Simulation summary

1. W3Mn2 [P4/mmm, #123]: r2SCAN meta-GGA shear modulus 73 GPa, elastic modulus (E) 197 GPa
2. chalcopyrite AGS [I-42d, #122], temperature: 300: Boltzmann equation in PBEsol directionally averaged lattice thermal conductivity κ_l at 300 K from the phonon BTE with PBEsol force constants 1.33 W m-1 K-1, lowest directional κ_L at 300 K from the PBEsol phonon Boltzmann transport equation 1.24 W m-1 K-1, max/min anisotropy ratio of κ_lat at 300 K from Boltzmann transport calculations using the PBEsol functional 1.11, mean frequency-normalised phonon broadening at 300 K from Boltzmann transport with the PBEsol functional 2.64 %, relative contribution of phonon coherences to the lattice thermal conductivity at 300 K (BTE, PBEsol) 8.47 % [measured: thermal conductivity = 1.4 W/(m K) (chalcopyrite)]
3. Lu2HgO4 [P-3m1, #164]: HSE06 hybrid DFT calculated bandgap energy 3.53 eV
4. ZrIn [P4/mmm, #123]: r2SCAN meta-GGA density ρ 7.80 g/cc, formation energy ΔE_cp relative to the most competing phases -34 meV per atom, cohesive energy per atom 4.48 eV atom⁻¹, total density of states (TDOS) at E_F 0.58 per eV per atom
5. WCl4 [C2/m], element: Cl, site: Cl2: the Bethe-Salpeter equation for an X-ray absorption spectrum (on r2SCAN's bands) (remark: at one of Cl's 3 sites) BSE absorption cross-section at the first Cl K-edge peak 0.24 Mb
6. Cu2In2Se3S [C2, #5]: r2SCAN+rVV10 calculated bandgap energy 0.15 eV [measured: CuInS0.5Se1.5 (alloy, I-42d): band gap = 1.0 eV (film, spray pyrolysis)]
7. normal spinel magnesium aluminium oxide: PBE0 heat of formation -3.12 eV atom⁻¹ [measured: formation enthalpy = -2299.9 kJ/mol (spinel)]
8. Ba3Sc(CO3)F7 [Cmcm, #63], (221) surface plane: r2SCAN+rVV10 IP 6.27 eV
9. Zn3BeO4 [I-42m, #121], temperature: 300, grain: 20, mass of: Be, mass: 65.4: Boltzmann equation in r2SCAN, with Be's mass set to 65.4 orientationally averaged lattice thermal conductivity κ_lat with boundary scattering in 20 nm grains and the mass of one element changed (r²SCAN-BTE, T = 300 K) 6.23 W m-1 K-1
10. Ba6Pd2Ag [P-31m]: anisotropic Eliashberg theory in PBEsol superconducting transition temperature from anisotropic Eliashberg theory 0.0 K
11. hexagonal yttrium oxide sulfide: Boltzmann equation in r2SCAN fraction of the phonon thermal conductivity carried by interband tunneling at 300 K (r2SCAN BTE) 0.78 %, ratio of maximum to minimum directional lattice thermal conductivity at 300 K from the Boltzmann transport equation with the r2SCAN functional 1.40, worst-direction phonon thermal conductivity k_ph at 300 K (Boltzmann transport, r2SCAN) 12.54 W m-1 K-1, mean fractional phonon linewidth ⟨Γ/ω⟩ at T = 300 K from r²SCAN 1.1 %, directionally averaged lattice thermal conductivity κ_L at 300 K from the r2SCAN phonon BTE 15.86 W m-1 K-1
12. AgPtF6 [P-1, #2]: r2SCAN meta-GGA cell volume per atom 13.6 Å³ per atom